First-principles data

O<sub>8</sub>V<sub>3</sub>Zn<sub>2</sub> in C2/m / r2SCAN+U / enthalpy of formation: -2.20 eV/atom
F<sub>6</sub>GaInMn in P312 / r2SCAN+U / enthalpy of formation: -2.67 eV/atom
Ba2HfO4 in Pbam / DFT-r2SCAN / enthalpy of formation: -3.28 eV/atom
ClOV in Pmmn / r2SCAN+U+rVV10 / enthalpy of formation: -2.10 eV/atom [measured: formation enthalpy = -607 kJ/mol, or -2.097 eV/atom (298.15 K)]